r²SCAN gives InCo$_2$Pr (#51) a V$_{zz}$ at the In nucleus of 2.74 ×10²¹ V/m², a η of the EFG at In of 0.65, a magnitude of the In quadrupole coupling constant of 51.1 MHz and a frequency of the uppermost In NQR line of 8.22 MHz. r2SCAN+rVV10 gives KTb(C2O4)(SO4)·H2O (P21/c) a V$_{zz}$ at the K nucleus of -1.72 ×10²¹ V/m², a η of the EFG at K of 0.30, a magnitude of the K quadrupole coupling constant of 2.51 MHz, a frequency of the uppermost K NQR line of 1.27 MHz, a V$_{zz}$ at the S nucleus of -1.46 ×10²¹ V/m² and a η of the EFG at S of 0.71.